| formula | space group | case | method | remark | result |
|---|---|---|---|---|---|
| α-cristobalite SiO2(101) with 4.9 single silanols per nm² | - | gain peak (mostly the umbrella of CH3 bonded to Al) in the infrared difference spectrum (after less before, reacting groups only, field normal to the surface, 20 cm-1 line width) of the step O-SiMe3* + Al2Me6 → O-Al2Me5* + SiMe4 (earlier: SiMe3(NMe2) binds at O-H and loses NMe2 as HNMe2), 1.6 nm² cell | r2SCAN+rVV10 | not checked against measurements; the product may have lower forms | height-matched single-line IR intensity gained per simulation cell 28 km/mol |
| the gas-phase abstraction In(CH3)3 + CF3 → In(CH2)(CH3)2 + CHF3 | - | - | PW6B95-D3(BJ)//ωB97X-D3(BJ) | the same calculation in ωB97M-V missed its lab check on activation energies | enthalpic barrier at 298 K from infinitely separated reactants along the doublet reaction path 27.0 kJ/mol |
| SiH3(NiPr2) on Si0.5Ge0.5(100) with Si–OH and Ge–H on every dimer, arranged on alternate sides of the row | - | molecular adsorption, coverage 0.82 nm⁻² | r2SCAN+rVV10 | one random arrangement of the alloy | shortest donor-H-to-acceptor distance in O-H···N hydrogen bonds from the surface 1.69 Å; largest Si-N bond length change, adsorbed minus free molecule 0.046 Å; largest C-N bond length change, adsorbed minus free molecule 0.024 Å; largest Si-H bond length change, adsorbed minus free molecule -0.012 Å |
| amorphous In-Ga-Zn oxide (In:Ga:Zn = 2:3:1) | - | Ga atom (bonded to 5 O; 2.92 Å from the defect) at an O vacancy holding one H (charge -1; as H on metal; the missing O was bonded to 2 In, 1 Ga and 1 Zn; nearest metals In at 1.7 Å, Zn at 2.2 Å, Ga at 2.3 Å, In at 3.1 Å and Ga at 3.4 Å) | LAK on r2SCAN geometries | such values missed their lab check; a learned potential made the glass; it may ionize in a larger cell; metals trap two of the electrons, and in HSE06 such forms are almost never as stable as charge +1 | gallium-71 quadrupolar coupling C_Q 11.9 MHz |
| amorphous indium-zinc oxide (1:2 In:Zn) | - | hydroxyl's O at interstitial H (charge +1) | r2SCAN ΔSCF | a learned potential made the glass; some sites aren't minima in HSE06; some sites include a lasting rearrangement of the glass | 1σ scatter in ΔEB(O 1s) over 27 sites 0.40 eV |
| bulk CrF3 crystal | R-3c | etch reaction CrF3(s) + 3 Hhfac(g) → Cr(hfac)3(g) + 3 HF(g) | rev-vdW-DF2//r2SCAN+rVV10 | only r2SCAN+rVV10 has a lab check's verdict | overall reaction energy per atom removed 0.46 eV |
| normal Si-Si bond close to the SiO2/Si0.25Ge0.75(001) interface, with the Si0.25Ge0.75 relaxed | - | 1.3 Å into the Si0.25Ge0.75 from interface 2, at a site bonded to 1 Ge + 2 O + 1 Si, Fermi level at the VBM of Si0.25Ge0.75 | HISS | one site in one model; not checked against measurements | E_f(0) vs. as-built neutral site 0.00 eV |
| F on O's site in amorphous In-Ga oxide (In:Ga = 1:1) | - | mean over sites | HSE06 (relaxed in HSE06) | a learned potential made the glass; not checked against measurements; the sites that gave a value needn't be typical | Fermi level, counted upwards from the conduction band minimum, at which the ion takes two electrons and parts into a neutral O vacancy and a distant ion (charge +1) 0.55 eV |
| the gas-phase protolysis WBr5 + N2H4 → W(NH2NH)Br4 + HBr | - | - | transition-state theory with Eckart tunneling on ωB97M-V//ωB97X-D3(BJ) | this method missed its lab check on rates; overstated, as the saddle lies below the reactants; strong spin-orbit coupling is left out | log10 of the reaction efficiency k/k_coll at 100 °C in the high-pressure limit -2.8; log10 of the reaction efficiency k/k_coll at 200 °C in the high-pressure limit -3.5; log10 of the reaction efficiency k/k_coll at 300 °C in the high-pressure limit -3.9; log10 of the reaction efficiency k/k_coll at 400 °C in the high-pressure limit -4.1 |
| amorphous indium-gallium oxide (2:1 In:Ga) | - | In atom (bonded to 6 O; 2.75 Å from the defect) at an O vacancy (charge +2; the missing O was bonded to 4 In; nearest metals In at 1.8 Å, In at 2.3 Å, In at 2.5 Å, In at 2.8 Å and Ga at 3.5 Å) | LAK on r2SCAN geometries | such values missed their lab check, which had only other elements; a learned potential made the glass; includes a lasting rearrangement of the glass | ¹¹⁵In NQCC (C_Q) 144 MHz |
| antipolar orthorhombic (Pbca) Hf0.75Zr0.25O2 with Al on 12.5% of the cation sites and compensating vacancies on 3.12% of the O sites | - | stress-free, one quasi-random Hf21Zr7Al4O62 cell | r²SCAN | not checked against measurements | shortest edge length of the pseudo-cubic unit cell 5.013 Å; intermediate pseudo-cubic cell parameter 5.079 Å; maximum pseudocubic lattice parameter 5.172 Å |
| monoclinic hafnia | - | substitutional W on the Hf site paired with a missing O atom (W_Hf–v_O), on the 3-fold Hf-coordinated O site (mean O–Hf 2.08 Å), magnetic moment 2 μB in the +2 charge state and 1 μB in the +1 state, metastable configuration for charges +2 and +1 | r²SCAN | such values missed their lab check | photoluminescence linewidth at 0 K for recombination of a conduction-band electron with the defect in charge state +2 0.44 eV |
| intermediate in the aqueous cleavage of the Si-H bond of Si(OSiH3)(SiH3)2-H (a cluster model of silicon's native oxide) by water (helped by NH3) | - | 3 further explicit waters, etchant at 1 mol/L, associative path; at this point: adduct | ωB97M-V/SMD//B3LYP-D4 | - | WBI of the Si–H bond to the leaving group 0.90; intrinsic atomic orbital (IAO) charge on the Si center 0.70 e; IAO partial charge of the leaving hydrogen atom -0.17 e |
| amorphous gallium-zinc oxide (2:1 Ga:Zn) | - | O atom (bonded to 3 Ga; 2.47 Å from the defect) at an O vacancy (charge 0; the missing O was bonded to 2 Ga and 2 Zn; nearest metals Zn at 1.6 Å, Zn at 1.6 Å, Ga at 1.9 Å, Ga at 2.5 Å and Ga at 3.5 Å) | HSE06 on r2SCAN geometries | such values missed their lab check; a learned potential made the glass | C_Q(¹⁷O) 4.43 MHz |
| InAs | F-43m | in biaxial tension in (111), equal strains in the plane, free along its normal | r²SCAN | - | dilatation (V − V0)/V0 at ε_biaxial = 0.8% 1.1 %; dilatation (V − V0)/V0 at ε_biaxial = 2% 2.8 %; dilatation (V − V0)/V0 at ε_biaxial = 4% 5.8 %; dilatation (V − V0)/V0 at ε_biaxial = 6% 8.8 %; dilatation (V − V0)/V0 at ε_biaxial = 8% 11.9 %; dilatation (V − V0)/V0 at ε_biaxial = 10% 15.0 % |
| non-crystalline La2O3 | - | reaction La-O + H2O → La-OH + H-O of one molecule with one La-O bond, at one 2.39 Å bond picked for a low product, with the attacked La bonded to 6 O, and the leaving O to 3 La at angles of 105° and 106° to the bond, before the molecule comes | r2SCAN+rVV10 | a learned potential made the glass | net charge on the attacked La by Bader partitioning 2.10 e; net atomic charge of the leaving O from Bader analysis -1.36 e |
| amorphous indium-zinc oxide (1:3 In:Zn) | - | H atom (neighbours Zn at 1.65 Å (which has 3 O), Zn at 1.78 Å (3 O); nearest O at 2.70 and 2.90 Å) at an O vacancy holding one H (charge +1; as H on metal; the missing O was bonded to 1 In and 3 Zn; nearest metals Zn at 2.0 Å, Zn at 2.1 Å, In at 2.4 Å, Zn at 2.8 Å and Zn at 3.4 Å) | HSE06 on r2SCAN geometries | such values missed their lab check, which had only other elements; a learned potential made the glass; the sign means little, as η is near 1 | ²H quadrupole coupling C_Q (eQV_zz/h) -0.042 MHz; quadrupolar asymmetry parameter ηQ 0.95 |
| polar orthorhombic (Pca21) Hf0.5Zr0.5O2 with Mg on 6.25% of the cation sites and compensating vacancies on 3.12% of the O sites | - | Hf15Zr15Mg2O62 SQS supercell, one configuration, matched to the polar phase's (001) plane at -2% biaxial strain, own lowest-energy orientation | r²SCAN | not checked against measurements | energy above the polar Pca2_1 film -25.1 meV per formula unit |
| diamond-cubic germanium | No. 227 | Li on a lattice site (Li_Ge) | r²SCAN | - | net atomic charge of Li from Bader analysis, defect charge state -2 0.82 e; net atomic charge of Li from Bader analysis, defect charge state -3 0.81 e |
| reaction TaCp(CO)3* → Ta(CO)3* + (Cp)* on N-terminated ε-TaN(10-11) | - | - | rev-vdW-DF2 | this method puts whole depositions too far uphill | reaction energy with each species adsorbed separately -0.26 eV |
| CoCp(CO)2 adsorbed on bare Pd(111) | - | molecular adsorption, coverage 0.95 nm⁻² | r2SCAN+rVV10 | - | adsorption-induced deformation energy of the surface 0.09 eV; adsorbate distortion energy 1.54 eV; interaction energy of adsorbate and substrate frozen in their adsorbed geometries -4.60 eV; dispersion component of the adsorption energy from the nonlocal correlation functional -0.81 eV |
| HfF4(100) with one added HfF4 unit | - | ligand transfer F* + BCl3 → Cl* + BFCl2, which hands Cl to the added Hf atom (originally bonded to 6 F), 1.52 nm² cell | ωB97M-V//r2SCAN+rVV10 | not checked against measurements | ΔE_min of the bound states found relative to the separated reactants -1.25 eV; ΔE_rxn from the most strongly bound state found to the separated products 0.89 eV |
| unfunctionalized NiAl(110) | - | ordered monolayer of the carboxylic acid C13H26O2 (R-COOH → RCOO* + ½ H2, R = dodecyl) | r2SCAN+rVV10 on rev-vdW-DF2 geometries | not checked against measurements; a small difference, which magnifies errors | differential reaction energy per molecule from 3.46 to 4.33 molecules/nm² (negative = favorable) -2.6 eV |
| amorphous indium-gallium oxide (1:2 In:Ga) | - | O atom (bonded to 4 Ga at 1.88 to 2.08 Å), pristine, quenched model 3 | HSE06 on r2SCAN geometries | such values missed their lab check; a learned potential made the glass | C_Q(¹⁷O) -3.11 MHz |
| amorphous InGaZnO4 bearing 6.9 OH groups per square nanometer | - | C atom (in C4H13N2OZr; bonded to 3 H and N; one of 4 alike) of the adsorbed product of the step O-Zr(NMe2)3* + H2O → O-Zr(NMe2)2(OH)* + HNMe2 (earlier: Zr(NMe2)4 binds at O-H and loses NMe2 as HNMe2), coverage = 0.86/nm2 | HSE06 ΔSCF on r2SCAN+rVV10 geometries | its lab check passed, but had no case like this; one small patch, and a learned potential made the glass; the surface is metastable, as it has a lower form; the product may have lower forms | C 1s binding energy (referenced to the vacuum level of the adsorbate-free surface, calibrated to one measured line) 290.64 eV |
| clean (111)-oriented Cu2O surface | - | N atom (in H8NSi3; bonded to 3 Si) of reacted trisilylamine (split into H8NSi3 (on Cu and O) and H (on Cu)), coverage = 0.81/nm2 | r2SCAN ΔSCF on r2SCAN+rVV10 geometries | not checked against measurements; another termination may be more stable; the surface is metastable, as it has a lower form; other products may be lower | shift in N 1s core ionisation energy relative to nitrogen attached to 3 Si in SiH3(NSi2H6) gas -0.63 eV; ΔBE_initial(N 1s) vs. N bonded to 3 Si in SiH3(NSi2H6)(g) 1.12 eV; screening term in ΔEB(N 1s) relative to N bound to 3 Si in SiH3(NSi2H6)(g) -1.75 eV |
| NiSi2 (nickel disilicide) | No. 225 | interstitial Fe (Fe_i) diffusion | RPBE on r2SCAN geometries | not checked against measurements | migration barrier in all three dimensions 3.17 eV; formation energy of the highest transition state for Fe migration, referenced to bulk Fe 3.40 eV; energy cost of the true interstitial over the most stable form, where it replaces a host atom on its site 0.17 eV; interstitial migration energy Em along a path that never takes a substitutional site 3.59 eV |
| transfer of the acac ligand from Ir(acac)* to O*, forming Ir* and CH3C(O)2CHC(CH3)O* on iridium (100) | - | acac: acetylacetonate | optB88-vdW//rev-vdW-DF2 | this method puts whole depositions too far uphill | reaction energy with each species adsorbed separately 0.42 eV |
| reaction Mo(CH2CHCH2)Cp(CO)2* → Mo(CH2CHCH2)Cp(CO)* + CO* on Mo(321) precovered with 10.8 H per nm² | - | supercell area of 1.67 nm² | harmonic transition-state theory on RPBE//rev-vdW-DF2 | the saddle has no imaginary mode on a rigid slab; may be too fast, as any rise to the separated fragments isn't counted | log10 of the reactive sticking probability at 300 °C, assuming no blocking by the layer -13.4 |
| amorphous gallium-zinc oxide (1:5 Ga:Zn) | - | O atom (bonded to 4 Zn; 2.93 Å from the defect) at interstitial H (charge -1; as a hydroxyl; nearest metals Zn at 2.4 Å, Zn at 2.5 Å, Zn at 2.5 Å, Zn at 2.8 Å and Zn at 3.1 Å) | HSE06 on r2SCAN geometries | such values missed their lab check; a learned potential made the glass; it may ionize in a larger cell; metals trap two of the electrons, and in HSE06 such forms are almost never as stable as charge +1 | C_Q(¹⁷O) 2.24 MHz |
| SiH3Cl(ads) → SiH3(ads) + Cl(ads) on Me-amd-precovered (3.2 nm⁻²) Co/Si-terminated CoSi(100) | - | 1.56 nm² cell, Me-amd: N,N'-dimethylacetamidinate | harmonic transition-state theory on rev-vdW-DF2 | this method missed its lab check on clean surfaces' barriers; the surface itself rearranges; the layer rearranges into a higher form than its reference, and a lower one may exist; it may split as it lands; the layer has a lower arrangement that the search missed | lg(k_fwd/s⁻¹) at 200 °C 6.9; lg(k_fwd/s⁻¹) at 300 °C 7.9; lg(k_fwd/s⁻¹) at 400 °C 8.7 |
| amorphous In-Ga-Zn oxide (In:Ga:Zn = 1:1:4) | - | Ga atom (bonded to 4 O; 3.60 Å from the defect) at an O vacancy (charge 0; the missing O was bonded to 2 In and 2 Zn; nearest metals In at 1.5 Å, Zn at 1.8 Å, Zn at 2.2 Å, Ga at 3.0 Å and In at 3.1 Å) | r²SCAN | not checked against measurements; a learned potential made the glass; with the core hole its sign may differ | Ga 1s BE shift (initial state only) vs. mean Ga BE of the defect-free film 0.11 eV; defect-induced initial-state shift in the Ga 1s binding energy of the same atom -0.07 eV |